{"compound": "CsH", "space_group": "Cmcm", "method": "the RPA on two polymorphs", "RPA correction to the energy difference E − E_start [meV per atom]": 0.0, "energy with respect to the starting phase in the random-phase approximation [meV per atom]": 0.0}